Calculated properties

AlMo$_{3}$ (Pm-3n), vacancy-assisted silver migration, occupying the Mo lattice site, associated with a missing Mo atom
functional: RPBE on r²SCAN geometries
remark: the same calculation in r2SCAN missed its lab check; an upper bound
E$_{a}$ for diffusion at constant c$_{v}$: 2.17 eV

zinc telluride, Ge$_\text{Zn}$ center, most stable configuration of each charge state
functional: DD-r²SCAN
remark: not checked against measurements
principal value of the isotropic elastic dipole tensor, P, for q = 0 (positive = expansive): 5.5 eV